First-principles data

- CH$_3$CH$_2$I* → CH$_2$CH$_2$I* + H* on Ir(111) with 1.9 hfac ligands per nm² preadsorbed, 1.61 nm² cell, hfac: hexafluoroacetylacetonate: rev-vdW-DF2 (remark: not checked against measurements) reaction energy E$_{rxn}$, non-interacting separate adsorbates 0.01 eV
- Langmuir–Hinshelwood step cyclo[CCH$_2$CH$_2$CHCHCH$_2$CH$_2$CH](a) + O(a) → cyclo[CCH$_2$CH$_2$CHCHCH$_2$CHCH](a) + OH(a) over Rh(100): optB88-vdW//rev-vdW-DF2 (remark: not checked against measurements) reaction energy E$_{rxn}$, non-interacting separate adsorbates -0.58 eV